DFT results

gas-phase dissociative ionization e⁻ + TiCl3(NHtBu) → TiCl2(NHtBu) + Cl⁺ + 2 e⁻ by PBE0-D3(BJ)//ωB97X-D3(BJ) (remark: not checked against measurements) => thermodynamic threshold energy at 0 K 17.03 eV
gas-phase dissociative ionization e⁻ + YCl2(OEt) → YCl2⁺ + OEt + 2 e⁻ by r2SCAN-D4//ωB97X-D3(BJ) (remark: not checked against measurements; a structure keeps a stray imaginary mode) => thermodynamic threshold energy at 0 K 11.36 eV